Calculated properties

Formula; Theory; Remark; Migration barrier of the pair of substitutional Mn and a vacancy on Cu sites (along [-111]) [eV]; Migration barrier of the pair of substitutional Mn and a vacancy on Cu sites (along [2-57]) [eV]
Mn diffusion along the Σ13 (431)[-111] symmetric tilt grain boundary in fcc Cu; RPBE; the same calculation in r2SCAN missed its lab check; 1.21; 1.21